DFT results

With r2SCAN+rVV10, we obtain for polar o-HfO₂ co-doped with cation-site V (12.5%) and anion-site N (6.25%) (fully relaxed, single Hf₂₈V₄O₆₀N₄ SQS) an average clamped static dielectric constant of 25.5, a clamped static relative permittivity along a (long axis) of 19.6, a strain-clamped static dielectric constant ε_bb of 28.2 and a static dielectric constant along the polar c axis at fixed strain of 28.7.

Calculations on the lithium–chlorine complex (LiGa–ClO) in beta-Ga₂O₃ (charge 0, spin 1/2, on the Ga site with 4 O at a mean 1.84 Å and the O site with 3 Ga at a mean 1.91 Å, about C1 symmetry, nucleus: Ga with 4 O at 1.82 to 1.89 Å, 1.89 Å from the atom with the most spin) with HSE06 hybrid DFT (remark: the isotropic part lacks core polarization) yield a gallium-69 contact hyperfine constant of -76.7 MHz and a b(⁶⁹Ga) (axial hf term, A∥ = a + 2b) of 1.37 MHz.

With PBEsol ΔSCF on r2SCAN+rVV10 geometries, we obtain for an F atom (in F5Mo; bonded to Mo, and to In of the surface; F-Mo 2.07 Å, F-surface In 2.17 Å) of reacted MoF6 (split into F5MoO (with O from the slab, on In) and F (on In)) on bare (111) slab of bixbyite-phase In₂O₃ (areal coverage of 0.56 per square nanometer) (remark: not checked against measurements; other products may be lower) a F 1s XPS chemical shift referenced to the F atom bonded to Mo in the free MoF₆ molecule of -3.03 eV.

With HISS, we obtain for a single germanium vacancy near the boundary between SiO₂ and (001) Si₀.₅Ge₀.₅ pseudomorphically strained to silicon (at a depth of 4.9 Å in the Si₀.₅Ge₀.₅ from interface 2, with 2 Ge + 2 Si as nearest neighbors) (remark: one site in one model; not converged with the cell's size; the same calculation in HSE06 missed its lab check) a Fermi level position above the Si₀.₅Ge₀.₅ VBM where the stable charge state changes between +1 and 0 of 0.03 eV and a Fermi level position above the Si₀.₅Ge₀.₅ VBM where the stable charge state changes between 0 and -1 of 0.35 eV.

With HSE06 on r2SCAN+rVV10 geometries, we obtain for Pca2₁ HfO₂ with Al on 12.5% and Mo on 6.25% of the cation sites (fully relaxed, single Hf₂₆Al₄Mo₂O₆₄ SQS) (remark: not checked against measurements) a calculated bandgap energy (counting any defect levels) of 3.04 eV.

With RPBE//r2SCAN+rVV10, we obtain for the etch step (*Si)(*SiH)Si(OH)2 + H2O(g) + NH3(g) → (*Si)Si(OH)3 + *SiH2 + NH3(g) (H2O breaking the Si-Si chain bond, with NH3 as the proton's relay; once the site has reacted with 1 H2O) on Si(110) with a single hydrogen atom chemisorbed on each first-layer silicon atom (periodic slab with a lateral area of 1.25 nm²) (remark: r2SCAN+rVV10 missed its lab check on barriers; a higher saddle may lie on the way; other bonds change too; the saddle covers only a later part of the step) a ΔE‡ from an intermediate of 2.00 eV and a barrier height relative to the separated reactants of 1.45 eV.

With RPBE//rev-vdW-DF2, we obtain for the reaction Si3H8* → SiH3SiHSiH3* + H* on Si-terminated tetragonal MoSi2(112) precovered with 3.6 (Cp) per nm² (1.65 nm² cell) (remark: the barrier may be too high, as the path starts above the reactants' lowest state; the layer rearranges into a higher form than its reference, and a lower one may exist; the search may have missed a lower arrangement of the layer; the clean surface's cell may differ in width) a transition-state destabilization relative to the clean surface, both energies referenced to the gas (positive = less stable) of 1.92 eV.

Calculations on the reaction Sb(CH3)3(g) → Sb(CH3)2* + CH3* (dissociative adsorption; Sb(CH3)2 goes to the P atom and CH3 to the In atom) at two top atoms that face each other across a trough (bare In and bare P) on InP(110) (clean surface) (periodic cell with a 1.47 nm² cross section) with r2SCAN+rVV10 yield a change in the supercell dipole moment along the outward surface normal from the pre-reaction surface to the TS of 0.38 e Å and a Δμ⊥ of the cell (outward), products adsorbed relative to the surface before the step of 0.33 e Å.

Calculations on the hydrogen–magnesium complex (Hᵢ–Mg_Si) in β-Si₃N₄ (spin magnetic moments of 1 and 0 μB in charge states -2 and -3, respectively) with r2SCAN + one-dimensional multiphonon theory with HSE06 coupling (remark: one charge is never the lowest (negative U); it has rearranged away from the named sites; the pair isn't bound at some charges; one vibration describes it poorly; the carrier changes its orbital on the way; the repulsion is overstated; depends on where the coupling is taken; such values missed their lab check badly, and real capture can be far faster) yield a direct nonradiative multiphonon electron capture cross section at room temperature, initial charge state -2 of 4.8e-20 cm².

Calculations on the recoil ejection of AlF2 from the surface of fluorinated α-Al2O3(0001), with 15.3 bridging F per nm², then modified (O replaced by 2 F: 1.5 per nm²) (COM kick to AlF₂ along the outward normal, E_recoil = 11.42 eV, 3 Al-F bonds to slab, group's Al at depth 1.10 Å from topmost atom, A_cell = 1.37 nm², T = 0 K, one run) with r2SCAN molecular dynamics yield an atomic-sphere magnetic moment of the AlF₂ group at t = 9.11 fs of 0.00 μB, an atomic-sphere magnetic moment of the AlF₂ group at t = 19.09 fs of 0.00 μB, an atomic-sphere magnetic moment of the AlF₂ group at t = 30.23 fs of 0.00 μB, an atomic-sphere magnetic moment of the AlF₂ group at t = 43.05 fs of 0.00 μB, an atomic-sphere magnetic moment of the AlF₂ group at t = 57.64 fs of 0.00 μB and an atomic-sphere magnetic moment of the AlF₂ group at t = 76.83 fs of 0.00 μB.

Calculations on the etch step (*O)2SiF2 + CH3F(g) → (*O)SiF3 + *OCH3 (CH3F breaking the Si-O back bond; once the site has reacted with 1 HF) on SiO₂ (amorphous, F coverage 4.1 nm⁻²) (1.45 nm² slab cell, reaction at the Si with starting bonds of 1.56 and 1.57 Å to F and 1.60 and 1.60 Å to O, of which the 1.60 Å one is cleaved) with r2SCAN+rVV10 (remark: not checked against measurements; one patch of a glass that a learned potential made; one site of one small amorphous model; the surface is metastable, as it has a lower form) yield a ΔE_ads prior to reaction (< 0 when bound) of -0.35 eV and a reaction energy ΔE_r (product relative to isolated reactants) of -0.52 eV.

With B3LYP-D4/C-PCM with 12 explicit outer waters, we obtain for aqueous [Ru(C2H3O2)(OH)(H2O)4] (octahedral, singlet, ligand bound by 1 carboxyl O; ligand, in any protonation state: acetate) an average Ru–O bond distance for coordinated carboxy groups of 2.109 angstrom, an average Ru–O(hydroxide) bond length of 2.144 angstrom, an average Ru–OH₂ bond length of 2.162 angstrom, a hydrogen-bond number N_HB (donor: solute, acceptor: outer waters) of 7 and a n_HB accepted from outer-shell waters of 7.

With BEEF-vdW on rev-vdW-DF2 geometries, we obtain for an ordered monolayer of the phosphonic acid C7H9O3P (R-PO(OH)2 → RPO3H* + H*, R = benzyl, H* on a surface anion) on bare AlN(10-10) (4.32 molecules per nm², 2 per cell) (remark: not checked against measurements; protons moved, so the layer isn't quite the equation's product; the molecules pull a cation off the surface, and may etch it) a monolayer formation energy per molecule from the uncoated substrate and the vapor (negative values favorable) of -5.61 eV.

With B3LYP-D4/C-PCM with no outer waters, we obtain for the aqueous species Hg(C₂O₄)(OH)(H₂O)⁻ (distorted seesaw, singlet, ligand bound by 2 carboxyl O; ligand, in any protonation state: oxalate) a maximum harmonic frequency ω_max of 3843 cm-1.

Calculations on the hydrogen–tin complex (Hᵢ–Sn_Ga) in wurtzite GaN (lowest formation energy configuration for each q) with r2SCAN meta-GGA (remark: not checked against measurements) yield an Ω_rel at q = 0 of 9.7 Å^3, a rate of change of formation energy with (001) in-plane biaxial tensile strain at charge 0 of -155 meV/%, a dE_f/dε for uniaxial stress ∥ [100] (ε > 0 in tension, q = 0, min. over orientations) of -60 meV/% and a strain derivative of the defect formation energy for uniaxial stress along [100] (tensile strain positive), charge state 0, maximum over defect orientations of -48 meV/%.

With PBEsol ΔSCF on r2SCAN+rVV10 geometries, we obtain for a surface Hf atom (bonded to 6 O, and to Cl of the adsorbate; 1.4 Å below the adsorbate-free surface's top heavy atom; Hf-O 2.10 to 2.19 Å, Hf-adsorbate Cl 2.67 Å) beside the adsorbed product of the step SiCl3* → SiCl2* + Cl* (earlier: Si2Cl6 dissociates at its bond to SiCl3; SiCl3 = trichlorosilyl) on bare m-HfO₂(1̄11) surface (areal coverage of 0.76 per square nanometer) (remark: its lab check passed, but had no case like this; its calibration, in a metal, may not carry over; the product may have lower forms; less sure for a transition metal in a compound) a Hf 4f7/2 core ionization energy (relative to the vacuum level of the surface with no adsorbate, calibrated using one experimental peak) of 21.67 eV.

With r2SCAN+rVV10, we obtain for a shorted capacitor of polar (Pca21) ZrO2 (001) between W(110) electrodes (8 cation planes thick, bcc W strained to fit the film, abrupt single-domain model, polarization counted from cubic fluorite, with 1/2 O added for each outermost cation at its top interface, polarized away from the top interface, planes counted from the interface that the polarization points away from) (remark: not checked against measurements) a N(E_F) in cation plane 1 of 0.059 per eV per cation, a N(E_F) in cation plane 2 of 0.0034 per eV per cation, a N(E_F) in cation plane 3 of 0.00019 per eV per cation, a N(E_F) in cation plane 4 of 1.8e-05 per eV per cation, a N(E_F) in cation plane 5 of 5e-05 per eV per cation and a N(E_F) in cation plane 6 of 0.00060 per eV per cation.

With r2SCAN+rVV10, we obtain for Sr+Ta co-substituted ZrO₂ with the tetragonal P42/nmc structure (cation-site fractions: 6.25% Sr, 12.5% Ta) (fully relaxed, single Zr₂₆Ta₄Sr₂O₆₄ SQS) (remark: not checked against measurements; the tetragonal cell is distorted, and is tetragonal only on average; the atoms moved further after the cell was relaxed, which leaves some stress) a pseudocubic short-axis length of 5.096 angstrom, an intermediate pseudocubic lattice parameter of 5.114 angstrom and a longest cell edge in the pseudocubic setting of 5.303 angstrom.

With r2SCAN meta-GGA, we obtain for silicon vacancy diffusion in NbSi₂ (space group P6₂22, #180) (diffusion of a constituent element) a relaxation volume in the lowest-energy state of -1.1 Å^3 and a transition-state relaxation volume of -0.2 Å^3.

With DFT (PBEsol), we obtain for polar o-Hf₀.₅Zr₀.₅O₂ with 3.12% of the cations replaced by Mg and 1.56% of the O sites left vacant as compensation (+1% biaxially strained (001) film, disorder represented by a single Zr₁₆Hf₁₅MgO₆₃ SQS, concerted polarization flip via Pbcm as the oxygens pass between cations from one side of their plane to the other) (remark: not checked against measurements) a polarization reversal barrier of 149.2 meV per formula unit, an energy of the switched state referenced to the as-built state, dopants staying on the same sites of 0.5 meV per formula unit and a ½ΔP on switching, c-axis component of 67.0 μC/cm².

With harmonic transition-state theory on rev-vdW-DF2, we obtain for SiH₂Cl₂* dissociating to SiHCl₂* + H* on Co/Si-terminated CoSi(100) at 0.6 iPr-dad/nm² (1.56 nm² cell, iPr-dad: 1,4-diisopropyl-1,4-diazabutadiene) (remark: this method missed its lab check on clean surfaces' barriers; an adsorbed state may be short-lived) a log10(k_f/s⁻¹) at 200 °C of 10.6, a log10(k_f/s⁻¹) at 300 °C of 11.1 and a log10(k_f/s⁻¹) at 400 °C of 11.4.

Calculations on the bound F–vacancy pair, with the vacancy on the Si site, in WSi₂ (space group I4/mmm, #139) (F neighboring 1 W and 4 Si, vacancy creation included, reference states: F₂(g) for added F, elemental silicon for removed Si) with r2SCAN meta-GGA (remark: not checked against measurements; vacancy energies converge slowly with the cell's size in this crystal) yield an E_sol (no ZPE) of 0.49 eV and a dissolution energy including zero-point vibrational energy of 0.51 eV.

With r2SCAN meta-GGA, we obtain for a Si dangling bond (backed by two Si and one O) with Sb in place of the Si near the interface of HfO2 on Si(001) (0.6 Å into the Si from interface 2, the lower (001) face of Si against HfO2) (remark: one site in one model; not checked against measurements) a passivation reaction energy (negative if exothermic) exchanging atoms with rhombohedral Sb and Si (Fermi level at mid-gap of Si) of 0.09 eV.

Calculations on the elementary step Si₃H₈* → SiH₃SiH₂* + SiH₃* on the Si-terminated C54-TiSi₂(111) slab bearing 3.7 N(CH₃)₂ species per nm² (simulation cell of 1.36 nm² in the surface plane) with harmonic transition-state theory on RPBE//rev-vdW-DF2 (remark: the layer rearranges into a higher form than its reference, and a lower one may exist; a lower path, on which other bonds change too, may exist; any barrier to entering the layer is left out) yield a log10(reaction probability per collision from the gas) at 300 °C, site blocking by the layer ignored of -28.9.